First-principles data

Q: What does PBEsol give for the solute Mn on the (100) surface of copper (Cu) (Fm-3m, cubic) (unreconstructed, with the step along [011], on the vicinal (9 -1 1) surface with terraces 11.4 Å wide, one Mn per 7.6 Å of step, with Mn in place of a top-layer Cu atom in the terrace's middle)?
A: The atomic magnetic moment of manganese is 4.0 Bohr magnetons.